Calculated properties

Task: estimate the LAK on r2SCAN geometries result for V-substituted 3C-SiC (F-43m) at a doping level of 1.5×10²¹ atoms/cm³ (3.12% of Si lattice positions) (periodic impurity array (q = 0), undoped r2SCAN latt. params., site sym. -42m, w/o SOC) (remark: not checked against measurements; another form is close in energy, and other methods may prefer it).
Answer: magnetic moment per dopant 1 μB, magnetic moment on V 0.99 μB and magnetic moment on V's neighbors -0.09 μB

Q: What does DFT-r2SCAN give for an O atom (of a hydroxyl; neighbours Ga at 1.83 Å (which has 4 O), Zn at 1.97 Å (5 O); H at 1.002 Å; 1.0 Å from the defect) at interstitial H (charge -1; as a hydroxyl; nearest metals Ga at 2.4 Å, Zn at 2.4 Å, In at 2.5 Å, In at 2.8 Å and Ga at 3.3 Å) in InGaZnO4 (amorphous, quench rate = 3 K/ps) (remark: not checked against measurements; a learned potential made the glass; it may ionize in a larger cell; metals trap two of the electrons, and in HSE06 such forms are almost never as stable as charge +1; includes a lasting rearrangement of the glass; without the cell's charged background, about 0.2 eV higher per unit of positive charge; with the core hole its sign may differ)?
A: The initial-state O 1s binding-energy shift (relative to its element's mean in the defect-free film) is 0.61 eV and the initial-state O 1s binding-energy shift (relative to the same atom without the defect) is 0.34 eV.

Q: What does DFT-HSE06 give for V_Ga near the Al2SiO5/(0001)-oriented GaN interface (1.5 Å into the GaN from interface 2 (N-face (000-1) GaN against Al2SiO5), site bonded to 4 N) (remark: one site in one model; this method missed its lab check)?
A: The effective correlation energy U (charge -1) is 0.60 eV.

Q: What does rev-vdW-DF2 give for the reaction Ir(MeCp)(cod)* → Ir(cyclo[C(CH2)CHCHCHCH])(cod)* + H* on Ir(111) precovered with 5.6 NH per nm² (1.61 nm² cell, cod: 1,5-cyclooctadiene) (remark: the layer has a lower arrangement that the search missed; the barrier may be too high, as the path starts above the reactants' lowest state; the search may have missed a lower arrangement of the layer)?
A: The C-H distance in the transition state (breaking bond) is 1.48 Å, the magnitude of the transition state's imaginary frequency (rigid slab) is 913 cm-1, the net Bader charge on the adsorbate in the transition state is 0.00 e and the zero-point correction to the forward barrier is -0.16 eV.

Q: What does LAK with a full core hole on r2SCAN geometries give for an O atom (of a hydroxyl; neighbours Ga at 1.87 Å (which has 4 O), In at 2.16 Å (5 O); H at 1.006 Å; 1.01 Å from the defect) at interstitial H (charge +1; as a hydroxyl; nearest metals Ga at 2.5 Å, Zn at 2.6 Å, Ga at 2.7 Å, In at 2.7 Å and In at 2.8 Å) in amorphous 1:1:2 indium-gallium-zinc oxide (remark: such values missed their lab check; a learned potential made the glass; includes a lasting rearrangement of the glass)?
A: The shift of the onset of the O K-edge absorption (relative to the same atom without the defect) is 1.61 eV and the shift of the centroid of the O K-edge absorption (relative to the same atom without the defect) is 1.25 eV.

Task: estimate the transition-state theory on PBEsol result for an isolated Mo adatom at the A-type step (square microfacet) of Zn(0001) (remark: the same calculation in r2SCAN+rVV10 missed its lab check on barriers; the adatom is metastable, as it's lower once it enters or rearranges the surface; the adatom is partly embedded, or the surface buckles under it; probably depends on the cell's size; functionals disagree on its spin; the prefactor is assumed, and may be tenfold off).
Answer: rate per path of hopping along the step's foot (25 °C) 0.00074 s⁻¹, rate per path of hopping along the step's foot (100 °C) 1.5 s⁻¹, rate per path of hopping along the step's foot (250 °C) 9200 s⁻¹ and rate per path of hopping along the step's foot (400 °C) 1.2e+06 s⁻¹

Q: What does harmonic transition-state theory on rev-vdW-DF2 give for CH3N(CH3)NH* → N(CH3)2* + NH* on Hf/N-terminated HfN(100) (remark: this method missed its lab check on barriers)?
A: The log10 of the forward rate constant in s⁻¹ (200 °C) is 6.0, the log10 of the forward rate constant in s⁻¹ (300 °C) is 7.4, the log10 of the forward rate constant in s⁻¹ (400 °C) is 8.3 and the log10 of the backward rate constant in s⁻¹ (300 °C, per site at unit coverages) is -4.5.

Q: What does r2SCAN on r2SCAN+rVV10 geometries give for an O atom (in C4H10AlO; bonded to C and Al) of reacted AlMe2(OiPr) (split into C4H10AlClO (with Cl from the slab, with no bond to the surface) and CH3 (on Ge)) on chlorine-passivated Si0.5Ge0.5(100)-2×1 surface (one Cl on each dimer atom) (coverage 0.82 × 10¹⁴ cm⁻²) (remark: one random arrangement of the alloy; other products may be lower)?
A: The Bader charge of O (ground state) is -1.41 e, the Bader charge of O (with the core hole, counting its charge) is -0.78 e and the adsorbate's gain of Bader electrons with the core hole (which overstates the charge transfer) is 0.19.

Task: estimate the ωB97M-V//ωB97X-D3(BJ) result for the gas-phase dissociative electron attachment e⁻ + Sc(NMe2)2(OH) → Sc(NMe2)(OH) + NMe2⁻ (remark: not checked against measurements).
Answer: thermochemical threshold energy at 0 K 3.26 eV

Task: estimate the DFT-PBEsol result for the band of the antisymmetric Hf-O stretch of O bonded to four Hf (mixed with the antisymmetric Hf-O stretch of O bonded to three Hf; one mode per cell) at the reacting site after the step HfCl4 → HfCl3* + Cl* on bare monoclinic HfO2(-111) (1.3 nm² cell) (remark: not checked against measurements; the product may have lower forms; less sure, as it couples to atoms that were held; rough, from few k-points).
Answer: infrared intensity (per cell, summed over both in-plane directions) 430 km/mol

Task: estimate the PBEsol on HSE06 geometries result for Co on Ga's site in zinc-blende GaAs [F-43m] (charge -1, spin 3/2, about Td symmetry, nucleus: Ga with 4 As at 2.45 to 2.46 Å, 6.92 Å from the atom with the most spin, mean of 12 alike).
Answer: net spin on the atom (in its Voronoi cell) 0.001 electrons

Q: What does rev-vdW-DF2 give for Mo((CH3)3CN)2(N(CH3)2)2 adsorbed on Si-terminated tetragonal MoSi2(112) precovered with 3.6 I per nm² (A = 1.65 nm²)?
A: The shortest bond from adsorbate N to surface Si is 1.88 Å, the longest C-C bond length within the adsorbate is 1.54 Å, the longest Mo-N bond length within the adsorbate is 2.27 Å and the longest C-N bond length within the adsorbate is 1.49 Å.